Computed values

[DFT-PBEsol] Cd2HgS2Se in Imm2, P substituting for Se, 1 in 5: substitutional energy = 1.71 eV
[DFT-PBEsol] Zr5Te6 in #164, Ru incorporated on the Zr sublattice (site 1 of 4), 1 in 15: substitutional energy = 3.51 eV
[PET-OMAD-S (machine-learned potential)] Y6Si2SbTe3 in #2, Ga incorporated on the Si sublattice, 1 in 6: substitutional energy = 0.94 eV
[DFT-HSE06] Mg2ScNbO6 in #146, Sn incorporated on the Nb sublattice, 1 in 4 (remark: doubtful: it includes the strain energy of another functional's geometry): substitutional energy = 7.26 eV